## Mn3Fe5 (R-3m)
r²SCAN results
remark: not the ground state; doubtful
density of electronic states g(E) within roughly 0.4 eV on either side of the Fermi level: 1.530 states/eV per atom

## A15 Cr3Rh, Fe substitutional on Rh, sublattice concentration 1/8
r²SCAN results
remark: doubtful
density of electronic states g(E) within roughly 0.4 eV on either side of the Fermi level: 0.671 states/eV per atom
spin polarization ratio near the Fermi energy: 6.79 %
net magnetic moment of the simulation cell (spin only): 1.875 μ_B
largest on-site spin moment: 3.066 μ_B

## La8AsTe4S3 (No. 166), neutral La vacancy (next to 1 As, 2 S and 3 Te), 32-atom supercell
HSE06 results
density of electronic states g(E) within roughly 0.4 eV on either side of the Fermi level: 0.344 states/eV per atom

## orthorhombic PtSi (Pnma), Cu substituting for Pt, 25% Cu
GGA-PBEsol results
density of electronic states g(E) within roughly 0.4 eV on either side of the Fermi level: 0.284 states/eV per atom

## NiAgCu2Al6 (No. 156), Au substitutional on Ni, sublattice concentration 1/4
BEEF-vdW results
density of electronic states g(E) within roughly 0.4 eV on either side of the Fermi level: 0.282 states/eV per atom

## Sc2Co6B (No. 225), neutral B vacancy, 36-atom supercell
HSE06 results
density of electronic states g(E) within roughly 0.4 eV on either side of the Fermi level: 0.373 states/eV per atom
spin polarization ratio near the Fermi energy: -53.57 %
net magnetic moment of the simulation cell (spin only): 27.6 μ_B
largest on-site spin moment: 1.575 μ_B

## CoPtNi3Al3 (P4mm)
BEEF-vdW results
density of electronic states g(E) within roughly 0.4 eV on either side of the Fermi level: 0.682 states/eV per atom

## 1T-PdS2
HSE06+D3(BJ) results
density of electronic states g(E) within roughly 0.4 eV on either side of the Fermi level: 0.220 states/eV per atom